DFT results

When Ca3Au2As [No. 164] is calculated with DFT-r2SCAN, the calculated band gap with spin-orbit coupling is 0.00 eV.
When LaBiO3 [No. 14] is calculated with DFT-r2SCAN, the hydrostatic bulk modulus is 41.9 GPa.
When Sc2AgZn16 [No. 160] is calculated with DFT-r2SCAN (remark: metallic, and in good metals electrons carry most of the heat), the bulk over shear modulus is 1.88, the longitudinal sound speed is 4.85 km/s, the transverse sound speed is 2.70 km/s, the mean sound speed is 3.01 km/s, the Debye temperature is 363 K and the minimum lattice thermal conductivity is 0.94 W/(m K).
When NaBi3O4At2 [Amm2] is calculated with DFT-r2SCAN, the electron effective mass is 0.39 m_e.
When La2PtAu3Ga4 [No. 115] is calculated with DFT-r2SCAN, the reflectance (450 nm) is 46 %, the reflectance (550 nm) is 59 %, the reflectance (633 nm) is 59 % and the reflectance (650 nm) is 60 %.
We ran DFT-r2SCAN on La2AgIn3 [Pmm2] and found that its electrons per atom (filled shells, La 5d) is 2.2, its band centre from the Fermi level (filled shells, La 5d) is -1.92 eV, its electrons per atom (filled shells, La 4f) is 0.1, its band centre from the Fermi level (filled shells, La 4f) is -1.31 eV, its electrons per atom (filled shells, Ag 4d) is 9.7 and its band centre from the Fermi level (filled shells, Ag 4d) is -5.06 eV.
We ran DFT-r2SCAN on Sc2ZrGa4 [No. 71] and found that its states at the Fermi level per eV per atom of its element (Sc 3d) is 0.92, its states at the Fermi level per eV per atom of its element (Zr 4d) is 0.76, its states at the Fermi level per eV per atom of its element (Ga 4s) is 0.013 and its states at the Fermi level per eV per atom of its element (Ga 4p) is 0.20.
We ran DFT-r2SCAN on Co5Ni3 [Cmmm] and found that its mean Bader basin volume (Co) is 10.5 Å³ and its mean Bader basin volume (Ni) is 10.8 Å³.
When Ta5Ru6Pd [No. 71] is calculated with DFT-r2SCAN, the interband ε2 (3 eV) is 30 and the interband ε2 (5 eV) is 16.
When SrAu4Cd2 [No. 139] is calculated with DFT-r2SCAN, the reflectance (450 nm) is 64 %, the reflectance (550 nm) is 74 %, the reflectance (633 nm) is 68 % and the reflectance (650 nm) is 67 %.
When matlockite-type NdOCl is calculated with DFT-r2SCAN, the bulk over shear modulus is 2.10, the longitudinal sound speed is 4.85 km/s, the transverse sound speed is 2.62 km/s, the mean sound speed is 2.92 km/s, the Debye temperature is 328 K and the minimum lattice thermal conductivity is 0.80 W/(m K).
When Hf5TaN6 [No. 12] is calculated with DFT-r2SCAN, the volume is 11.4 Å³/atom.
When Fr4NpO5 [No. 79] is calculated with r2SCAN+U, the mean Bader basin volume (Fr) is 38.6 Å³, the mean Bader basin volume (Np) is 16.9 Å³ and the mean Bader basin volume (O) is 17.2 Å³.
When Co2VTe6 [C2/m] is calculated with r2SCAN+rVV10, the states at the Fermi level per eV per atom of its element (Co 3d) is 0.38, the states at the Fermi level per eV per atom of its element (V 3d) is 1.00, the states at the Fermi level per eV per atom of its element (Te 5s) is 0.007 and the states at the Fermi level per eV per atom of its element (Te 5p) is 0.25.
We ran DFT-r2SCAN on ScHfRhCu [No. 216] and found that its unscreened plasma energy of free electrons is 4.99 eV, its lowest plasmon is 13.18 eV, its plasmonic quality −ε1/ε2 at 633 nm is 0.12, its sunlight absorbed by an opaque piece is 42 %, its daylight through a 10 nm film is 43 % and its mean interband ε2 from 800 to 2500 nm is 35.
We ran DFT-r2SCAN on BaSrGe3 [No. 65] and found that its absorption of a small sphere in water (400 to 700 nm) is 13 μm²/μm³ and its absorption of a small sphere in water (700 to 1350 nm) is 7.8 μm²/μm³.
When AgBiGeTe3 [P21/m] is calculated with r2SCAN+rVV10, the nearest neighbours (Ge–Te) is 2.78 Å, the nearest neighbours (Ag–Te) is 2.79 Å and the nearest neighbours (Bi–Te) is 3.10 Å.
We ran DFT-r2SCAN on Ca3Cu4Zn4 [No. 71] and found that its electrons per atom (filled shells, Cu 3d) is 9.9, its band centre from the Fermi level (filled shells, Cu 3d) is -3.09 eV, its electrons per atom (filled shells, Zn 3d) is 10 and its band centre from the Fermi level (filled shells, Zn 3d) is -7.42 eV.
We ran r2SCAN+U+rVV10 on HgMnBr4 [No. 166] and found that its electron density of states mass is 0.32 m_e, its effective density of conduction states at 300 K is 4.4e+18 per cm³, its distance to the next conduction band of its spin is 1.51 eV, its distance to the conduction bottom of the other spin is 0.07 eV, its hole mass is 2.3 m_e and its hole density of states mass is 3.1 m_e.
We ran DFT-r2SCAN on La2MgSn2 [No. 127] (remark: metallic, and in good metals electrons carry most of the heat) and found that its bulk over shear modulus is 1.49, its longitudinal sound speed is 4.23 km/s, its transverse sound speed is 2.52 km/s, its mean sound speed is 2.79 km/s, its Debye temperature is 266 K and its minimum lattice thermal conductivity is 0.53 W/(m K).
When Ca3Ni3Ge [No. 63] is calculated with DFT-r2SCAN, the interband ε2 (3 eV) is 8.6 and the interband ε2 (5 eV) is 3.9.
When Li2Hg2In [P4/mbm] is calculated with DFT-r2SCAN, the interband ε2 (0.5 eV) is 136, the interband ε2 (0.75 eV) is 62, the interband ε2 (1 eV) is 42, the interband ε2 (1.25 eV) is 34, the interband ε2 (1.5 eV) is 22 and the interband ε2 (2 eV) is 11.
We ran DFT-r2SCAN on VRhGa2 [No. 123] and found that its reflectance (450 nm) is 51 %, its reflectance (550 nm) is 52 %, its reflectance (633 nm) is 55 % and its reflectance (650 nm) is 56 %.
When K3Fe5(PO4)6 [No. 15] is calculated with r2SCAN+U, the distance to the next valence band of its spin is 0.00 eV.